Computed values

Within r2SCAN, NaAlS2 in P-3m1 is found to have a mean electron mass of 0.49 m_e.
Ga3AlN4 in P-43m (+0.8% biaxial strain in the (001) plane) was studied in r2SCAN, where its lowest optical phonon at the zone centre (negative if imaginary) equals 181.8 cm⁻¹, its mean lattice thermal conductivity at 300 K equals 123.8 W/(m K), its lattice thermal conductivity across the c axis at 300 K equals 124.8 W/(m K), its lattice thermal conductivity along the c axis at 300 K equals 121.7 W/(m K) and its mean lattice thermal conductivity at 300 K with a single isotope of each element equals 136.7 W/(m K).